Calculated properties

Formula, Symmetry, Case, Theory, Remark, Result
wurtzite-structure ZnO containing 4.17 at.% sodium and 4.17 at.% indium relative to total cations, -, "fully relaxed, single Zn44Na2In2O48 SQS", r2SCAN+rVV10, -, "(Z*_11 + Z*_22)/2 of O, mean, with axis 3 along c -2.08 e; mean Z*_33 of O (3 ∥ c) -2.12 e"
AlP, F-43m, slip by 1/2[1-10] on (110), r²SCAN, -, Burgers vector magnitude of the slip 3.874 Å
gas-phase reaction Zr(vinyl)(NMe2)3 → Zr(NMe2)3 + vinyl, -, -, a collision-limit estimate on r2SCAN-D4//PBE0-D3(BJ), not checked against measurements, log₁₀ of the upper-bound high-pressure-limit rate coefficient in s⁻¹ at 200 °C -16.8; log₁₀ of the upper-bound high-pressure-limit rate coefficient in s⁻¹ at 300 °C -10.6; log₁₀ of the upper-bound high-pressure-limit rate coefficient in s⁻¹ at 400 °C -6.2
bare Co(0001), -, "ordered monolayer of the amine C12H27N (R-NH2 → RNH2*, R = dodecyl), 4.76 molecules per nm², 1 per cell", BEEF-vdW on rev-vdW-DF2 geometries, this kind of calculation missed its lab check; such changes were mostly too negative, work function shift ΔΦ on coating -2.88 eV
otherwise H-terminated Si(001)-(2×1), -, "reaction SiH2Cl2(g) → SiH2Cl* + Cl* (dissociative adsorption) at neighbouring atoms of two dimers in one row (bare Ge and bare Ge), 2.36 nm² simulation cell", HSE06-D3(BJ)//r2SCAN+rVV10, r2SCAN+rVV10 missed its lab check on barriers; a barrierless path may exist, transition-state energy relative to the adsorbed state 0.19 eV; ΔE‡ measured from the infinitely separated reactants -0.39 eV; reverse barrier 1.61 eV; overall energy barrier (largest rise from any state to a later one) 0.19 eV
pristine α-Al2O3(0001), -, "ordered monolayer of the thiol C2H6S (R-SH → RS* + H*, R = ethyl, H* on a surface anion), 1-molecule cell, 2.56 molecules/nm²", optB88-vdW on rev-vdW-DF2 geometries, not checked against measurements, monolayer formation energy per molecule from the uncoated substrate and the vapor (negative values favorable) -1.70 eV
"biaxially strained Cl-covered Si(001)-(2×1), ε = −3.0%", -, "reaction SiH4(g) + Cl* → H* + SiH3Cl(g) (exchange with a surface group; the two bonds swap partners) at a surface Si atom, 2.22 nm² simulation cell", rev-vdW-DF2//r2SCAN+rVV10, not checked against measurements, "transition-state energy relative to the adsorbed state 1.59 eV; ΔE‡ measured from the infinitely separated reactants 1.47 eV; E_a,rev (from adsorbed products) 1.17 eV"
monoclinic hafnia, -, "Li interstitial complexed with a C-for-O substitution, most stable geometry for each charge state", DD-r2SCAN, the supercell may bias an open shell's anisotropy; not checked against measurements, "dE_f/dε for biaxial strain in the (001) plane, tension positive, q = 0 -128 meV/%; slope of defect formation energy vs. axial tensile strain, uniaxial stress in the [100] direction, q = 0 -80 meV/%"
amorphous organosilicate dielectric (SiCOH) containing one -CH3 group per silicon atom (simulated as Si22C22O33H66), -, "reaction Si-O + HF → Si-F + H-O of one molecule with one Si-O bond, at one 1.63 Å bond selected for a low product energy, attacked Si coordinated by 3 O and 1 C, leaving O by 2 Si, Si–O–Si angle 135°", rev-vdW-DF2 on r2SCAN+rVV10 geometries, the same calculation in r2SCAN+rVV10 missed its lab check on reaction energies; the glass is a bond-switching model, "ΔE_rxn (vs. free molecule + empty glass, negative = favourable) -0.78 eV"
4H-silicon carbide, P6_3mc, "H interstitial complexed with a N-for-C substitution, 4H polytype, charge 0, Cs symmetry, local vibrational mode: the 3rd highest of 4", HSE06 at r2SCAN's lattice, -, vibrational frequency in the harmonic approximation 1334 cm^-1
amorphous In-Zn oxide (In:Zn = 1:1), -, "Zn atom (bonded to 4 O; 3.13 Å from the defect) at an O vacancy holding one H (charge +1; as H on metal; the missing O was bonded to 4 In; nearest metals In at 2.1 Å, In at 2.2 Å, In at 2.8 Å, Zn at 3.2 Å and In at 3.2 Å)", LAK on r2SCAN geometries, such values missed their lab check; a learned potential made the glass; includes a lasting rearrangement of the glass, QCC C_Q for Zn-67 20.6 MHz
reaction Ru(CH2CHCHCH)(PhEt)* → Ru(PhEt)* + CH2CHCHCH* on Ru(10-15), -, PhEt: ethylbenzene, harmonic transition-state theory on rev-vdW-DF2, this method missed its lab check on barriers, "base-10 logarithm of the forward reaction rate constant in s⁻¹ at 200 °C 8.8; base-10 logarithm of the forward reaction rate constant in s⁻¹ at 300 °C 9.6; base-10 logarithm of the forward reaction rate constant in s⁻¹ at 400 °C 10.1; log10 k_b (s⁻¹ per site, unit coverages) at 300 °C 8.1"
N on O's site in amorphous In-Ga oxide (In:Ga = 1:2), -, "at an O site originally bonded to Ga at 1.93 Å, Ga at 1.95 Å, Ga at 1.97 Å, In at 2.15 Å", HSE06, "a learned potential made the glass; not checked against measurements, and a related check on crystals missed; the RPA puts such levels lower in energy; one site in one model; may include the glass's own relaxation; includes a lasting rearrangement of the glass", (+1/-1) level's depth below the conduction band minimum 0.75 eV
In-Ga-O in the amorphous phase (In:Ga at. ratio 1:1), -, "In atom (with a share of the trapped electrons; neighbours O at 2.12, 2.34, 2.34, 2.40 and 2.43 Å; nearest metal In at 2.93 Å; 4.24 Å from the defect) at interstitial H (charge -1; as a hydroxyl; nearest metals Ga at 2.5 Å, In at 2.6 Å, Ga at 2.8 Å, In at 3.2 Å and In at 3.3 Å)", r²SCAN, "not checked against measurements; a learned potential made the glass; metals trap two of the electrons, and in HSE06 such forms are almost never as stable as charge +1; without the cell's charged background, about 0.2 eV higher per unit of positive charge; with the core hole its sign may differ", "initial-state In 1s core-level shift (CLS) from the mean In binding energy in the defect-free film 0.27 eV; ΔE_B(In 1s, initial state) with respect to the same site in the defect-free cell 0.16 eV"
a Ga dangling bond (backed by three N) near the interface of Al2O3 on Al0.25Ga0.75N(0001), -, "0.9 Å into the Al0.25Ga0.75N from interface 1, the Ga face, (0001), of Al0.25Ga0.75N against Al2O3, total charge 0, reaction: Ga-H + H2O → Ga-OH + H2", r²SCAN, one path at one site in one model; the products have a lower arrangement; not checked against measurements, reverse barrier 0.82 eV; energy change of the reaction (products minus reactants) -0.05 eV
the Σ13 (320)[001] symmetric tilt grain boundary in rock-salt HfN, -, -, RPBE, not checked against measurements, σ_GB (grain boundary energy) 1.705 J m-2
α-cristobalite SiO2(101) surface with a single-silanol density of 4.9 nm⁻², -, "reaction O-MoOCl3* + H2S → O-MoOCl2(SH)* + HCl (co-reactant's ligand exchange; following O-H* + MoOCl4 → O-MoOCl3* + HCl; the grafted Mo is bonded to one O of the surface), 1.63 nm² simulation cell", RPBE//r2SCAN+rVV10, r2SCAN+rVV10 missed its lab check on barriers, "transition-state energy relative to the adsorbed state 0.45 eV; ΔE‡ measured from the infinitely separated reactants 0.33 eV; E_a,rev (from adsorbed products) 0.25 eV; overall reaction barrier, maximum energy rise from any state to a subsequent state, including product desorption 0.45 eV"
Cu-Al compound CuAl, C2/m, "Cu-site vacancy, 2-fold Wyckoff position with site symmetry 2/m, cell angle β = 125°", PBEsol + dilute-defect thermodynamics, the same calculation in r2SCAN missed its lab check on diffusion in compounds, "Arrhenius formation energy at 300 °C at exact stoichiometry 0.65 eV; apparent defect formation energy at 300 °C, 0.2 at.% excess Al 0.36 eV; apparent defect formation energy at 300 °C, 0.2 at.% excess Cu 0.85 eV"
reaction Al(hfac)* → Al* + hfac* on Rh(111), -, hfac: hexafluoroacetylacetonate, harmonic transition-state theory on rev-vdW-DF2, this method missed its lab check on barriers, "base-10 logarithm of the forward reaction rate constant in s⁻¹ at 200 °C -2.2; base-10 logarithm of the forward reaction rate constant in s⁻¹ at 300 °C 0.5; base-10 logarithm of the forward reaction rate constant in s⁻¹ at 400 °C 2.4; log10 k_b (s⁻¹ per site, unit coverages) at 300 °C 10.7"
copper, Fm-3m, "relaxed [100] tensile loading at a fixed hydrostatic pressure of −2 GPa, stress and strain measured from equilibrium at that pressure", r²SCAN, past the first instability in r2SCAN, transverse strain along [010] at 37.5% tensile strain -6.2 %; transverse strain along [010] at 40% tensile strain -6.4 %; transverse strain along [010] at 42.5% tensile strain -6.5 %
gas-phase reaction HfEt4 + H2S → HfEt3(SH) + C2H6, -, -, ωB97M(2)//PBE0-D3(BJ), not checked against measurements, "molar enthalpy of reaction, Δ_rH_m, at 298 K -153.5 kJ mol⁻¹"
bare Mo(110), -, "reaction Mo(NtBu)2(NMe2)2 → Mo(NtBu)2(NMe2)* + NMe2* (Mo(NtBu)2(NMe2)2 = bis(tert-butylimido)bis(dimethylamido)molybdenum) at a full inhibitor layer of pyridine (bound by pyridine → C5H4N* + ½ H2; 4.6 per nm²), less one molecule per cell,, 1.54 nm² cell, gas at 10 Pa", transition-state theory on optB88-vdW//r2SCAN+rVV10, "not checked against measurements; from a constrained structure, not a true saddle; its electronic state is in doubt; the top may be a constrained point on the way into the layer; with estimated vibrations", "common logarithm of the net per-site reaction rate in s⁻¹ at 150 °C, competition from other reactions ignored -20.5; common logarithm of the net per-site reaction rate in s⁻¹ at 250 °C, competition from other reactions ignored -17.8; common logarithm of the net per-site reaction rate in s⁻¹ at 350 °C, competition from other reactions ignored -17.2"
CH3CH(O)CH2NC adsorbate on Ni-terminated δ-Ni2Si(100) (lattice axes b < a < c), -, -, rev-vdW-DF2, -, net adsorbate charge (Bader partitioning of the electron density) -1.08 e; change in work function due to adsorption of one adsorbate per 1.05 nm² -0.82 eV; top harmonic vibrational frequency of the adsorbed species 3021 cm^-1
ZrO2 in space group Pca2₁ (No. 29), -, "(001) film, ε_biax = +1%, homogeneous ferroelectric switching, oxygen-crossing path, Pbcm intermediate structure", RPA@r2SCAN on r2SCAN+rVV10 geometries, not checked against measurements, polarization switching barrier 145.6 meV per formula unit